At the PBE+U level, cesium gadolinium silver chloride (Cs2GdAgCl6) (Fm-3m) shows a maximum local spin moment of 6.850 μ_B.
At the PBEsol level, strontium lead hafnium oxide (SrPbHf2O6) (P4_2/mcm) shows a cell volume per atom of 14 Å^3/atom.
According to MACE-MPA-0 (machine-learned potential), Cu2NiAg intermetallic (R3m) (remark: without LO-TO splitting) has a top zone-centre optical mode of 240 cm⁻¹.
At the MACE-MPA-0 (machine-learned potential) level, Ta2NbCo9 intermetallic (P4/mmm) shows a cell volume per atom of 12 Å^3/atom.
At the PBEsol level, lithium vanadium arsenide (Li7VAs4) (C2/c) shows a hole effective mass (harmonic mean over directions) of 1.130 m0.
According to r2SCAN, chromium germanide (Cr3Ge) (Pm-3n) has a density of states within about 0.2 eV of the Fermi energy of 0.748 states/eV per atom.
According to PBE, manganese cobalt indium nitride (Mn3Co3In2N2) (Pmmm) has a density of states within about 0.2 eV of the Fermi energy of 0.938 states/eV per atom, a spin polarization near the Fermi level of -19.56 % and a maximum local spin moment of 1.665 μ_B.
At the MACE-MPA-0 (machine-learned potential) level, nickel diarsenide (NiAs2) (Fm-3m) (uniaxially strained by +1.5% along [110]) shows an energy relative to the unstrained structure of 0.552 meV atom⁻¹ and a uniaxial stress σ (positive in tension) of 0.691 GPa.